Computed values

When Fe0.5Ni0.5 (alloy, Fm-3m) is measured, the ordered moment is 2.54 μB (single crystal, for Fe, 300 K, disordered, neutron scattering). Calculations on the Ni-Fe compound NiFe [#166] with optB88-vdW yield a density of states within about 0.2 eV of the Fermi energy of 1.173 states/eV per atom, a spin polarisation of the electronic states near the Fermi level of -51.19 % and a largest local magnetic moment (spin contribution) of 2.560 Bohr magnetons.

Calculations on fluorite-type Sn$_{2}$Pt with PBE yield a density of states within about 0.2 eV of the Fermi energy of 0.356 states/eV per atom and an average v$_{F}$ of 9.086 10⁵ m/s.

With PBEsol, we obtain for ScBP$_{2}$ [#164] (external pressure of 7.5 GPa) a density of states within about 0.2 eV of the Fermi energy of 0.276 states/eV per atom.

With r2SCAN, we obtain for NiAs-type platinum monobismuthide [#194] (external pressure of 1.5 GPa) a density of states within about 0.2 eV of the Fermi energy of 0.431 states/eV per atom and an average v$_{F}$ of 9.475 10⁵ m/s.